Computed values

* RbLaSe2 in R-3m, rhombohedral: GW (G₀W₀@PBEsol) calculated smallest direct gap 3.612 eV